YPtPdIn [P6₃mc], Ti_Y, 1-in-8 replacement; PBEsol; substitution energy E_sub: 1.7 eV
CuAu-type NbIr, Bi substituting for Ir, 1 in 16; r2SCAN (remark: doubtful); substitution energy E_sub: 1.8 eV
Ti₅Se₄ [I4/m], Pb_Ti (7-fold site), 1-in-15 replacement; HSE06; substitution energy E_sub: 3.7 eV
Cr₂Pd₉Zn [P4/mmm], Ti_Cr, 1-in-8 replacement; PET-OMat-S (machine-learned potential) (remark: not the ground state); substitution energy E_sub: -2.4 eV
La₇Pt₂Te₂ [Imm2], K_La (3-fold site), 1-in-21 replacement; vdW-DF3-opt2 (remark: doubtful: it includes the strain energy of another functional's geometry); substitution energy E_sub: 1.1 eV
SrZn₂Al₆ [P4/mmm], K_Sr, 1-in-4 replacement; r2SCAN (remark: doubtful: it includes the strain energy of another functional's geometry); substitution energy E_sub: 1.5 eV
LaYIr2P2O2 [P4mm], Se substituting for P (site 1 of 2), 1 in 8; PET-MAD-S 1.6 (machine-learned potential); substitution energy E_sub: 1.2 eV
tetragonal AgGaS₂, Ge_Ag, 1-in-8 replacement; PBEsol+D3 (remark: doubtful: it includes the strain energy of another functional's geometry); substitution energy E_sub: 2.0 eV